Computed values

Compound; Symmetry; Case; Functional; Remark; Swap energy ΔE_swap for two nearby atoms [eV]
tetragonal WO2; P42/mnm; O–W antisite pair, charge: 0; r2SCAN+U; -; 10.56
tetragonal UCu4Al8; I4/mmm; Al–Cu antisite pair, charge: 0; DFT-r2SCAN; -; 0.46
hexagonal perovskite Ba5Ta4O15; -; Ba–Ta antisite pair, charge: 0; DFT-r2SCAN; -; 5.39
hexagonal SrP; P-62m; P–Sr antisite pair, charge: 0; r2SCAN+rVV10; ends as another defect, in which an exchanged atom lies far from the site that it was given; 7.26